{"formula": "AgSbS2(100) slab", "sg": "P4mm, no. 99", "case": "5.5 Å slab", "xc": "rMS-RPBEl", "remark": "doubtful", "specific surface energy [J/m2]": -0.01}
{"formula": "CdZnO2", "sg": "Pna21", "case": "(010) surface, 6.9 Å film", "xc": "HSEsol", "remark": "doubtful: it includes the strain energy of another functional's geometry", "specific surface energy [J/m2]": 0.97}
{"formula": "SnAu2Sb(11-20) slab", "sg": "R-3m, no. 166", "case": "4.1 Å slab", "xc": "r2SCAN", "specific surface energy [J/m2]": 0.63}
{"formula": "Nb2BaO6(100) slab", "sg": "Pbam, no. 55", "case": "12.1 Å slab", "xc": "HSE06", "specific surface energy [J/m2]": 0.69}
{"formula": "Ga2Ag5Ba(010) slab", "sg": "Immm, no. 71", "case": "11.3 Å slab", "xc": "PET-OMAD-S (machine-learned potential)", "specific surface energy [J/m2]": 0.85}
{"formula": "NaO2Cl(100) slab", "sg": "C2/c, no. 15", "case": "5.8 Å slab", "xc": "r2SCAN+rVV10", "specific surface energy [J/m2]": 0.33}
{"formula": "TaCo4Ga3", "sg": "I4/mmm", "case": "(100) surface, 6.1 Å film", "xc": "r2SCAN+rVV10", "specific surface energy [J/m2]": 2.25}
{"formula": "MnRbSe2(100) slab", "sg": "I-4m2, no. 119", "case": "7.9 Å slab", "xc": "r2SCAN", "specific surface energy [J/m2]": 0.40}
{"formula": "Ca4YIn5", "sg": "P4/mmm", "case": "(110) surface, 10.7 Å film", "xc": "SevenNet-l3i5 (machine-learned potential)", "specific surface energy [J/m2]": 0.47}
{"formula": "Sr", "sg": "Im-3m", "case": "(111) surface, 13.5 Å film", "xc": "r2SCAN", "specific surface energy [J/m2]": 0.46}
{"formula": "AuPd2Y2(100) slab", "sg": "P4/mbm, no. 127", "case": "11.1 Å slab", "xc": "r2SCAN", "specific surface energy [J/m2]": 1.29}
{"formula": "In2PdZr(001) slab", "sg": "Cmcm, no. 63", "case": "10.4 Å slab", "xc": "r2SCAN", "specific surface energy [J/m2]": 1.49}
{"formula": "Ga2NiSc(010) slab", "sg": "Cmcm, no. 63", "case": "4.7 Å slab", "xc": "r2SCAN", "specific surface energy [J/m2]": 1.48}
{"formula": "AlCu3(0001) slab", "sg": "P63/mmc, no. 194", "case": "8.4 Å slab", "xc": "EAM (force field)", "specific surface energy [J/m2]": 1.28}
{"formula": "Zn5CuHf6(001) slab", "sg": "Immm, no. 71", "case": "6.9 Å slab", "xc": "rev-vdW-DF2", "remark": "doubtful: it includes the strain energy of another functional's geometry", "specific surface energy [J/m2]": 1.96}
{"formula": "zinc-blende AlAs", "sg": "F-43m", "case": "(110) surface, 12.1 Å film", "xc": "r2SCAN", "specific surface energy [J/m2]": 0.86}
{"formula": "CuAg3(100) slab", "sg": "P4/nmm, no. 129", "case": "8.5 Å slab", "xc": "vdW-DF-C09", "remark": "doubtful: it includes the strain energy of another functional's geometry", "specific surface energy [J/m2]": 1.66}
{"formula": "Ta(311) slab", "sg": "Im-3m, no. 229", "case": "5.4 Å slab", "xc": "LDA", "remark": "doubtful: it includes the strain energy of another functional's geometry", "specific surface energy [J/m2]": 3.11, "experimental value": "Ta (bcc, Im-3m): mean surface energy = 2.9 J/m² (best value, extrapolated to 0 K)"}
{"formula": "PtSn4-type Sn4Ir(010) slab", "case": "23.0 Å slab", "xc": "optB86b-vdW", "remark": "doubtful: it includes the strain energy of another functional's geometry", "specific surface energy [J/m2]": 0.80}
{"formula": "AlAu2Zr(110) slab", "sg": "Fm-3m, no. 225", "case": "9.3 Å slab", "xc": "EAM (force field)", "specific surface energy [J/m2]": 1.01}
{"formula": "ordered Mg0.4Cd0.6S(11-20) slab", "sg": "R-3m, no. 166", "case": "3.8 Å slab", "xc": "HISS", "remark": "doubtful: it includes the strain energy of another functional's geometry", "specific surface energy [J/m2]": 0.56}
{"formula": "FeTi2(110) slab", "sg": "I4/mmm, no. 139", "case": "6.3 Å slab", "xc": "r2SCAN", "specific surface energy [J/m2]": 2.17}
{"formula": "Ga2Fe3(10-11) slab", "sg": "R-3m, no. 166", "case": "10.1 Å slab", "xc": "HSE06", "remark": "doubtful: it includes the strain energy of another functional's geometry", "specific surface energy [J/m2]": 1.29}
{"formula": "K2MgH3F", "sg": "Immm", "case": "(010) surface, 10.1 Å film", "xc": "PET-MAD-S 1.6 (machine-learned potential)", "specific surface energy [J/m2]": 0.48}